DFT results

Calculations on Al2SeS [P3m1] (at 4.5 GPa) with r²SCAN+rVV10 yield a volume per atom of 21.1 Å^3/atom.